Computed values

WCo$_5$ in Cmmm, orthorhombic; TM; total magnetic moment per atom 0.8 μ_B/atom
Cs$_2$MnCl$_4$ in I4/mmm, tetragonal; LDA (remark: not the ground state); orientationally averaged effective hole mass (harmonic average) 0.628 m0; largest local spin magnetic moment μ$_{spin}$ 4.320 μB; vs experiment: ordered moment 4.9 μB (α (low-temperature, K2NiF4 type), for Mn, 4.2 K, neutron diffraction)
NaBi2TaO6 in R3, R3 order with 100% unlike pairs; HSEsol; computed E$_g$ 4.3 eV
Zr$_5$Al$_2$B$_3$ in R$\bar{3}$m, rhombohedral; HSE06; mean atomic volume 18 Å^3/atom
Zr3Te2 in I4/mmm, +3% biaxial strain in the (001) plane; rev-vdW-DF2; N(E) within ~0.2 eV of E$_F$ 0.615 states/eV per atom; strain energy 24.88 meV per atom; mean in-plane stress σ$_∥$ (positive = tensile) 5.220 GPa
Mn$_3$Pt$_2$PdNi$_6$ in Pmm2, orthorhombic; r2SCAN (remark: doubtful: it includes the strain energy of another functional's geometry); enthalpy of formation -0.3 eV per atom
MoCo$_2$NiSi$_5$ in Cm, monoclinic, [001] axis strained uniaxially by -0.5%; r2SCAN; d$_{max}$ from Ni to its first coordination shell 2.407 Å; mean transverse normal strain 0.152 %
MgHfPtZn in P-42m; PBEsol; N(E) within ~0.4 eV of E$_F$ 0.390 states/eV per atom; maximum zone-centre phonon frequency ω$_{max}$ of the modelled cell 284.8 1/cm
Ni$_7$Pd$_2$ in P$\bar{6}$2m, hexagonal; MACE-MPA-0 (machine-learned potential) (remark: without LO-TO splitting); top zone-centre optical mode 273 1/cm
cinnabar-type HgSe, pressurized to 0.5 GPa; rev-vdW-DF2; computed E$_g$ 0.6 eV; vs experiment: HgSe (F-43m) at ambient pressure: band gap 0.0 eV (zero-gap material)
TlInSe in C2/m; PBEsol; mean atomic volume 29 Å^3/atom
GeH$_4$ in Pmma, orthorhombic; LDA; reflectance at 589 nm 11.09 %; extinction coefficient κ (λ = 589 nm) 0.731; index of refraction n for 193 nm light 1.395; extinction coefficient κ (λ = 193 nm) 1.216
Ba$_4$HfSn$_2$RuO$_{12}$ in R$\bar{3}$m, rhombohedral; mBJ; largest local spin magnetic moment μ$_{spin}$ 1.511 μB
fct FePt; PBEsol; length of lattice vector a 2.686 Å; c lattice constant 3.717 Å; crystal density 15.54 g/cc; nearest-neighbor distance averaged over all atoms 2.657 Å; vs experiment: a = 2.719, c = 3.722 Å (ordered FePt, small tetragonal cell); FePt (tetraferroplatinum, tetragonal, P4/mmm): density 15.16 g/cm³
Ge$_7$Si$_4$C$_3$ in R3m, rhombohedral; PBEsol; computed E$_g$ 0.0 eV
Ge$_2$H$_2$Cl$_4$ in P2$_1$/c, monoclinic; HSE06+D3(BJ); computed direct gap E$_g$,dir 5.429 eV
SiH2Br2 in C2/c; HSE06+D3; mean atomic volume 25 Å^3/atom
La$_2$Zn$_5$Sn$_3$ in P$\bar{4}$m2, tetragonal; LDA (remark: doubtful: it includes the strain energy of another functional's geometry); enthalpy of formation -0.3 eV per atom
PdCoNi$_2$Ge$_2$ in P$\bar{6}$m2, hexagonal; MS-B86bl; mean atomic volume 12 Å^3/atom
InGa$_4$P$_2$As$_3$ in Imm2, orthorhombic; PBEsol; mean atomic volume 23 Å^3/atom
Ca$_3$Lu$_3$As$_2$PS$_3$ in Cm, monoclinic; PET-MAD-S 1.6 (machine-learned potential); mean atomic volume 23 Å^3/atom
Ga4Al3InAs6Sb2 in Cm; r2SCAN; mean atomic volume 25 Å^3/atom
Bi$_2$SbS$_4$ in Imma, orthorhombic, +2% strain along [100], no Poisson relaxation; HSE06; N(E) within ~0.4 eV of E$_F$ 0.291 states/eV per atom; strain energy 2.109 meV per atom; uniaxial stress (tension positive) 1.263 GPa
RhPt$_2$AlGa in Cmmm, orthorhombic, +1.2% (100) biaxial strain; r2SCAN; d$_{max}$ from Al to its first coordination shell 2.596 Å; perpendicular strain ε$_⊥$ along the (100) normal -1.100 %
PtAgCuAl in Pmmm, orthorhombic, -1.6% (001) biaxial strain; WC; N(E) within ~0.2 eV of E$_F$ 0.357 states/eV per atom; average band velocity magnitude at E$_F$ 7.350 10⁵ m/s
ScIrCoGe in F-43m, at 5 GPa; PBEsol; N(E) within ~0.2 eV of E$_F$ 0.342 states/eV per atom; average band velocity magnitude at E$_F$ 4.170 10⁵ m/s; degree of spin polarisation around E$_F$ 79.33 %; largest local spin magnetic moment μ$_{spin}$ 0.938 μB
C$_4$N$_5$S$_3$ in P$\bar{1}$, triclinic, pressurized to 2 GPa; rVV10; N(E) within ~0.4 eV of E$_F$ 0.166 states/eV per atom
TiIr$_2$Ga in I4/mmm, tetragonal, [001] axis strained uniaxially by -3%; PET-OMat-S (machine-learned potential); mean atomic volume 15 Å^3/atom
IrPt$_5$ in C2/m, monoclinic, pressurized to 4 GPa; PET-MAD-S 1.6 (machine-learned potential); mean atomic volume 15 Å^3/atom
Zr3NbGa2C2 in P-3m1, P-3m1 order with 17% unlike pairs; MACE-MPA-0 (machine-learned potential); enthalpy of formation -0.7 eV per atom
Rb2MgCdF6 in Fm-3m; PBEsol+D3; Hill shear modulus 33.78 GPa; isotropic Young's modulus in the Voigt–Reuss–Hill (VRH) scheme 87.03 GPa; elastic tensor component C$_{11}$ 126.5 GPa; elastic tensor component C$_{12}$ 39.45 GPa; elastic tensor component C$_{44}$ 28.50 GPa
coesite (SiO$_2$), [001] axis strained uniaxially by -0.8%; r2SCAN; electron effective mass 0.47 m0; vs experiment: SiO2 (amorphous): electron mass 0.5 m_e (film, tunnelling effective mass, thermally grown thin oxide, Fowler-Nordheim tunnelling)